| Formula | Space group | Case | Theory | Remark | ²⁷Al isotropic hyperfine coupling constant [MHz] | b(²⁷Al) = (A∥ − A_iso)/2 [MHz] |
|---|---|---|---|---|---|---|
| wurtzite AlN | P63mc | Ga on Al's site next to Li on Al's site, charge +1, spin 3/2, about Cs symmetry, nucleus: Al with 4 N at 1.87 to 1.90 Å, 1.9 Å from the atom with the most spin, mean of 2 alike | DD-PBE0 on HSE06 geometries | the isotropic part lacks core polarization | -9.01 | 0.40 |
| α-Al2O3 | - | pair made of interstitial hydrogen and calcium substituting for aluminum (H_i–Ca_Al), charge +1, spin 1/2, about C1 symmetry, nucleus: Al with 6 O at 1.79 to 2.03 Å, 2.01 Å from the atom with the most spin | DD-PBE0 on HSE06 geometries | the isotropic part lacks core polarization | -14.2 | 0.58 |